DFT results

Formula; Case; Method; Remark; Result
rutile phase of TiO2; (100) film at 0% biaxial strain, space group P42/mnm, the ideal rutile cell's axes, single domain at 0 K and fixed strain; r2SCAN+rVV10 with PBEsol's Born charges and ε∞; "this method missed its lab check; undoped rutile TiO2 comes out much too soft"; "average static dielectric constant 325; static εr perpendicular to the film surface 267; static relative permittivity along the a axis 267; εb(0) 268; static εr along c 440"
layered Ruddlesden-Popper perovskite Sr3Ti2O7; single-domain (001) film, -1% epitaxial strain, I4/mmm phase, parent Ruddlesden-Popper axes a ≤ b, T = 0 K, fixed strain; DFT-LDA; "the same calculation in r2SCAN+rVV10 missed its lab check; its symmetry isn't settled"; "average static dielectric constant 61.9; static εr perpendicular to the film surface 29.8; static relative permittivity along the a axis 77.9; εb(0) 77.9; static εr along c 29.8"
anatase cell of 8 TiO2 units with 4 In and 4 Ta occupying Ti positions; energetically most favorable arrangement found, stress-free cell (P2/c), referred to ideal anatase axes with a ≤ b, mechanically clamped single-domain response at 0 K; DFT (PBEsol); the same calculation in r2SCAN+rVV10 missed its lab check; "average static dielectric constant 12.2; static relative permittivity along the a axis 12.7; εb(0) 12.7; static εr along c 11.4"
Sr-doped monoclinic Hf0.5Zr0.5O2 (P21/c) with Sr on 3.12% of cation sites and charge-compensating vacancies on 1.56% of O sites; cell and ions relaxed to zero stress, single Zr16Hf15SrO63 SQS cell; DFT (PBEsol); -; "mean static k value at fixed strain 19.6; lowest principal static κ at fixed strain 16.2; middle principal static relative permittivity at fixed strain 20.5; highest principal component of the static clamped-strain permittivity 22.0"
Hf0.5Zr0.5O2, tetragonal, S.G. P42/nmc, cation sites 12.5% Gd and 12.5% Ta; cell and ions relaxed to zero stress, single Hf12Zr12Gd4Ta4O64 SQS cell; DFT (PBEsol); "the same calculation in r2SCAN+rVV10 missed its lab check; the tetragonal cell is distorted, and is tetragonal only on average"; "mean static k value at fixed strain 39.5; lowest principal static κ at fixed strain 25.4; middle principal static relative permittivity at fixed strain 44.1; highest principal component of the static clamped-strain permittivity 49.2"
tetragonal (P42/nmc) Hf0.5Zr0.5O2 with Ge on 6.25% of the cation sites; clamped to the polar phase's (111) plane at +3% biaxial strain, in its own lowest orientation, one quasi-random Hf15Zr15Ge2O64 cell; DFT (PBEsol); "the same calculation in r2SCAN+rVV10 missed its lab check; the tetragonal cell is distorted, and is tetragonal only on average"; "mean static k value at fixed strain 34.0; static ε^S33 in the film frame, fourfold axis at ~55° to the film normal 27.6; lowest principal static κ at fixed strain 21.4; middle principal static relative permittivity at fixed strain 30.4; highest principal component of the static clamped-strain permittivity 50.2"
anion-doped polar o-ZrO2 with 3.12% of the anion sites occupied by N and 1.56% of the O sites vacant as charge compensation; (001)-oriented layer strained 0% along both in-plane axes, Zr32O61N2 cell; r2SCAN+rVV10; not checked against measurements; "mean static k value at fixed strain 24.9; static relative permittivity εr along the film normal at constant strain 27.3; ε∞ (mean) 5.14; static relative permittivity εr along the long axis a at constant strain 21.5; static dielectric constant along b at fixed strain 26.0; clamped static relative permittivity along the polar axis c 27.3"
Lu-substituted polar orthorhombic HfO2 with Lu on 18.8% of cation sites and 4.69% of the O sites vacant to compensate it; cell and ions relaxed to zero stress, single Hf26Lu6O61 SQS cell; hybrid DFT (HSE06); "the polar phase is strongly distorted; a more distorted form of the stress-free polar phase is lower"; "mean static k value at fixed strain 22.7; static relative permittivity εr along the long axis a at constant strain 19.6; static dielectric constant along b at fixed strain 23.0; clamped static relative permittivity along the polar axis c 25.6"
ferroelectric orthorhombic (Pca2_1) HfO2 with 3.12% uncompensated oxygen vacancies (per O site); (111)-oriented layer strained -2% along both in-plane axes, Hf32O62 cell; DFT-LDA; not checked against measurements; "mean static k value at fixed strain 20.5; static relative permittivity εr along the film normal at constant strain 21.6; ε∞ (mean) 5.58; static relative permittivity εr along the long axis a at constant strain 18.6; static dielectric constant along b at fixed strain 22.3; clamped static relative permittivity along the polar axis c 20.6"
polar orthorhombic (Pca21) HfO2 with Si on 6.25% of the cation sites; (001) film at -3% biaxial strain, one quasi-random Hf30Si2O64 cell; r2SCAN+rVV10; not checked against measurements; "mean static k value at fixed strain 19.7; static relative permittivity εr along the film normal at constant strain 22.2; ε∞ (mean) 4.69; static relative permittivity εr along the long axis a at constant strain 17.5; static dielectric constant along b at fixed strain 19.4; clamped static relative permittivity along the polar axis c 22.2"
monoclinic (P21/c) HfO2 with Al on 6.25% of the cation sites, Si on 3.12% of the cation sites and compensating vacancies on 1.56% of the O sites; stress-free, one quasi-random Hf29Al2SiO63 cell; DFT (PBEsol); -; "mean static k value at fixed strain 18.8; lowest principal static κ at fixed strain 15.8; middle principal static relative permittivity at fixed strain 18.1; highest principal component of the static clamped-strain permittivity 22.6"
perovskite SrTiO3; (111) film at +3% biaxial strain, space group Cc, pseudocubic axes a ≤ b ≤ c, single domain at 0 K and fixed strain; DFT (PBEsol); "the same calculation in r2SCAN+rVV10 missed its lab check; the cell is polar, so this may be a frozen ferroelectric's response; omits the quantum motion that keeps real SrTiO3 non-polar"; "average static dielectric constant 85.7; static εr perpendicular to the film surface 60.0; static relative permittivity along the a axis 57.2; εb(0) 98.1; static εr along c 102"
(Y,Sc):HfO2, tetragonal P42/nmc, 3.12% Y plus 3.12% Sc cation-site substitution with compensating vacancies on 1.56% of O sites; cell and ions relaxed to zero stress, single Hf30YScO63 SQS cell; DFT (PBEsol); "the same calculation in r2SCAN+rVV10 missed its lab check; the tetragonal cell is distorted, and is tetragonal only on average"; "mean static k value at fixed strain 36.2; lowest principal static κ at fixed strain 20.7; middle principal static relative permittivity at fixed strain 39.3; highest principal component of the static clamped-strain permittivity 48.7"
Sc-substituted polar orthorhombic HfO2 with Sc on 12.5% of cation sites and 3.12% of the O sites vacant to compensate it; (001)-oriented film at +2% biaxial strain, single Hf28Sc4O62 special quasirandom structure; DFT (PBEsol); not checked against measurements; "mean static k value at fixed strain 25.5; static relative permittivity εr along the film normal at constant strain 27.6; ε∞ (mean) 5.05; static relative permittivity εr along the long axis a at constant strain 22.5; static dielectric constant along b at fixed strain 26.4; clamped static relative permittivity along the polar axis c 27.6"
polar orthorhombic (Pca21) Hf0.5Zr0.5O2 with Ca on 3.12% of the cation sites and compensating vacancies on 1.56% of the O sites; (001) film at -2% biaxial strain, one quasi-random Zr16Hf15CaO63 cell; DFT (r2SCAN); not checked against measurements; "mean static k value at fixed strain 22.1; static relative permittivity εr along the film normal at constant strain 24.6; ε∞ (mean) 4.82; static relative permittivity εr along the long axis a at constant strain 19.2; static dielectric constant along b at fixed strain 22.6; clamped static relative permittivity along the polar axis c 24.6"
polar orthorhombic (Pca21) ZrO2 with Al on 6.25% of the cation sites and compensating vacancies on 1.56% of the O sites, with the dopants filling adjacent cation planes in turn, normal to the polar phase's b axis; relaxed lattice, Zr30Al2O63 simulation cell; DFT-LDA; -; "mean static k value at fixed strain 26.6; static relative permittivity εr along the long axis a at constant strain 20.3; static dielectric constant along b at fixed strain 27.5; clamped static relative permittivity along the polar axis c 32.1"